DFT results

TaN (P-6m2), Zn on N's site by DFT-r2SCAN -> q_Bader(Zn) -0.82 e, local magnetic moment on Zn 0.2 Bohr magnetons, relaxation volume ΔV_rel 12.3 Å³, d_min(Zn-Ta) 2.34 Å, d_min(Zn-N) 2.94 Å
diamond cubic Si, Zn_Si–Fe_i center, in its lowest form at each charge by DFT-HSE06 -> Ω_rel for q = -1 with EF at the valence-band maximum 6.2 Å³, relaxation volume in charge state -1 with the Fermi level at the conduction band minimum 9.1 Å³, sensitivity of the defect formation energy to biaxial tensile strain in the (001) plane, charge state -1, electron chemical potential at the VBM -48 meV/%, lowest slope of formation energy vs. tensile strain among defect orientations, uniaxial stress along [110], charge -1, Fermi level at the valence band maximum -31 meV/%, strain coefficient of the formation energy (tension positive) for uniaxial loading along [110] with free lateral relaxation, most positive over orientations, charge -1, Fermi level at EV -13 meV/%
missing oxygen atom in amorphous In-Sc oxide with an In-to-Sc atomic ratio of 5:1, mean over sites, Fermi level at the conduction band minimum, against ½O2 by DFT-HSE06 (remark: a learned potential made the glass; not checked against measurements; at some sites another trap is over 1 eV lower) -> E^f (q = 0) 3.59 eV
Se vacancy with added F near the interface of h-BN on monolayer WSe2, 1.6 Å into the monolayer WSe2 from interface 1 by TASK (remark: one site in one model; one charge is only metastable; includes a wider rearrangement of the stack; the same calculation in HSE06 missed its lab check) -> ε(0/-1) − E_VBM (monolayer WSe2) 1.57 eV, ε(-1/-2) − E_VBM (monolayer WSe2) 1.86 eV